atomic N adsorbed on Mo(110) precovered with 1.8 CH2CHCHCH2 per nm², 1.12 nm² cell; rev-vdW-DF2 (remark: the layer has a lower arrangement that the search missed); minimum adsorbate–surface N–Mo distance: 1.96 Å
adsorbed N2H4 on an isolated S-deficient MoS2 monolayer, one out of every 16 upper-face S atoms being absent, coverage 0.72 per nm², intact; r2SCAN+rVV10; shortest N-Mo bond length between adsorbate and surface: 2.55 Å; smallest H-acceptor separation among adsorbate-donated N-H···S hydrogen bonds: 2.45 Å; largest Δd(N-H) on adsorption: 0.009 Å; largest Δd(N-N) on adsorption: 0.008 Å